Simulation summary

compound & case & method & remark & result \\
\hline
Co/Si-terminated CoSi(100) precovered with 1.9 (EtCp) per nm², with SiH₃CH₃ adsorbed & in-plane cell area 1.56 nm² & optB88-vdW//rev-vdW-DF2 & the same calculation in rev-vdW-DF2 missed its lab check on clean surfaces; it may split as it lands; the clean surface's cell may differ in width & change in adsorption energy from the clean surface (positive if weaker) -0.03 eV \\
single cadmium adatom on suspended monolayer TiS₂ (1T polytype) without defects & adsorption minimum, periodically repeated 48-atom sheet & r²SCAN+rVV10 & - & work function (on the atom's side) 5.25 eV \\